{"formula": "La2Rh4AgSb3", "sg": "P-4m2", "case": "substitutional yttrium on the lanthanum site, 1 in every 8 substituted", "xc": "optB88-vdW", "DOS near E_F (about ±0.4 eV) [states/eV per atom]": 0.619}
{"formula": "InGa7As2Sb6", "sg": "P1", "case": "neutral antimony vacancy defect (site 2 of 6), 32-atom simulation cell, with respect to the elemental phases", "xc": "SG4", "remark": "doubtful: it includes the strain energy of another functional's geometry", "defect formation enthalpy ΔH_f [eV]": 2.6}
{"formula": "FeB-type hafnium monosilicide", "sg": "Pnma", "xc": "optB88-vdW", "DOS near E_F (about ±0.4 eV) [states/eV per atom]": 0.277}
{"formula": "La3AgO6", "sg": "P2/m", "xc": "HSE06 hybrid DFT", "remark": "doubtful", "calculated maximum bandgap in the neighbourhood of the Fermi energy [eV]": 2.528}
{"formula": "LaInZnTe2Se", "sg": "Pm", "xc": "HSE06 hybrid DFT", "calculated E_g [eV]": 1.1}
{"formula": "GaAlNAs", "sg": "P2221", "case": "substitutional antimony on the arsenic site, 1 in every 8 substituted", "xc": "DFT-LDA", "DOS near E_F (about ±0.4 eV) [states/eV per atom]": 0.166}
{"formula": "Cd2ZnSe3", "sg": "P31m", "case": "(10-10) surface, 12.6 Å film", "xc": "GGA-PBEsol", "electron affinity [eV]": 4.3}
{"formula": "Ti4MnSe8", "sg": "R-3m", "case": "substitutional tin on the titanium site (site 2 of 2), 1 in every 16 substituted", "xc": "HISS", "largest local spin magnetic moment μ_spin [Bohr magnetons]": 4.631}
{"formula": "Ti4NiCu", "sg": "P4/mmm", "xc": "HSE06 hybrid DFT", "atomic volume [Å³/atom]": 15}
{"formula": "TaSiGe", "sg": "P3112", "xc": "HSEsol", "DOS near E_F (about ±0.4 eV) [states/eV per atom]": 0.248, "isotropic shear modulus μ (Hill approximation) [GPa]": 146.4, "modulus of elasticity (Hill average) [GPa]": 350.9, "Poisson's ratio ν_H in the Hill approximation": 0.199, "aggregate compressional wave velocity V_P [km s⁻¹]": 6.091, "shear sound speed (polycrystalline) [km s⁻¹]": 3.736}
{"formula": "Ti2Ag", "sg": "I4/mmm", "case": "(101) surface, 5.6 Å film", "xc": "GGA-PBEsol", "specific surface energy [J/m2]": 2.0}
{"formula": "rock-salt lead telluride", "case": "neutral tellurium vacancy defect, 32-atom supercell", "xc": "GGA-PBEsol", "calculated energy gap between occupied and unoccupied states [eV]": 0.066}
{"formula": "CaNiSiGe2", "sg": "I4mm", "case": "(100) surface plane, 4.2-Å-thick slab", "xc": "DFT-LDA", "calculated E_g [eV]": 0.0}
{"formula": "silver niobate (AgNbO3)", "sg": "P21/c", "xc": "r2SCAN meta-GGA", "conduction-band effective mass [m0]": 0.59}
{"formula": "Cs2TlSb", "sg": "Imm2", "xc": "WC", "ΔH_f [eV per atom]": -0.5}
{"formula": "Ti4C2AsSe", "sg": "P-6m2", "case": "neutral titanium vacancy defect (site 2 of 2), 32-atom simulation cell, with respect to the elemental phases", "xc": "DFT-LDA", "remark": "doubtful: it includes the strain energy of another functional's geometry", "defect formation enthalpy ΔH_f [eV]": 5.5}
{"formula": "rock-salt uranium antimonide", "case": "(001) surface plane, 9.1-Å-thick slab", "xc": "PBEsol+SOC", "specific surface energy [J/m2]": 0.9}
{"formula": "Ti2TeSe6", "sg": "C2/m", "case": "2D sheet, number of layers: 2", "xc": "rVV10", "cleavage energy E_cl [J/m2]": 0.4}
{"formula": "RbInP", "sg": "C2/m", "case": "neutral indium vacancy defect, 36-atom supercell", "xc": "r2SCAN meta-GGA", "mean outward relaxation of the nearest neighbours around the defect [Å]": 0.222, "max. displacement of host atoms [Å]": 0.446}
{"formula": "Y3PTe2", "case": "film with its surfaces parallel to the (10-10) planes, approximately 11 Å thick, indexed in the ordered unit cell, with Se on the outermost Te sites", "xc": "GGA-PBEsol", "work function φ [eV]": 3.3}
{"formula": "Be26AsTe27", "sg": "F-43m", "xc": "WC", "remark": "doubtful", "largest local spin magnetic moment μ_spin [Bohr magnetons]": 0.000}
{"formula": "LaCuRhGe2", "sg": "I-4m2", "case": "(100) surface plane, 4.2-Å-thick slab", "xc": "HSE06 hybrid DFT", "calculated E_g [eV]": 0.0}
{"formula": "Hf2NiAsP", "sg": "P63/mmc", "xc": "GGA-PBEsol", "DOS near E_F (about ±0.4 eV) [states/eV per atom]": 0.242}
{"formula": "Ca8Sb5Te", "sg": "I-4", "case": "substitutional lead on the antimony site (site 1 of 2), 1 in every 10 substituted", "xc": "DFT-LDA", "remark": "doubtful: the average over energy may be far from the value at the Fermi level itself, and can even change the other way", "DOS near E_F (about ±0.4 eV) [states/eV per atom]": 0.360}
{"formula": "Pt2SnSb3", "sg": "Pm", "case": "Pb substituting for Sb (site 3 of 3), 8.33% Pb", "xc": "HSE06 hybrid DFT", "DOS near E_F (about ±0.4 eV) [states/eV per atom]": 0.231}
{"formula": "BeZnS2", "sg": "Pmn21", "case": "(010) surface plane, 7.2-Å-thick slab", "xc": "HSE12s", "calculated minimum vertical band gap [eV]": 4.162}
{"formula": "orthorhombic lead zirconate", "xc": "DD-RSH-CAM", "calculated maximum bandgap in the neighbourhood of the Fermi energy [eV]": 4.383, "calculated energy gap between occupied and unoccupied states [eV]": 4.383}
{"formula": "CrGeO4", "sg": "I41md", "xc": "r2SCAN meta-GGA", "atomic volume [Å³/atom]": 9}
{"formula": "CdHg2Zn2Te5", "sg": "C2", "xc": "Stillinger-Weber (force field)", "softest optical mode frequency at q = 0 (negative if unstable) [cm⁻¹]": 59.61}
{"formula": "Hf3Zr3CoAl2", "sg": "P-62m", "xc": "rSCAN", "DOS near E_F (about ±0.4 eV) [states/eV per atom]": 0.916}
{"formula": "Sn2OFBr", "sg": "Cmme", "case": "(110) surface plane, 7.7-Å-thick slab", "xc": "DFT-LDA", "electron affinity [eV]": 3.5}
{"formula": "SrNiSi2", "case": "film with its surfaces parallel to the (11-20) planes, thickness t ≈ 10 Å (ordered-cell indices)", "xc": "HSEsol", "remark": "doubtful", "DOS near E_F (about ±0.2 eV) [states/eV per atom]": 0.333}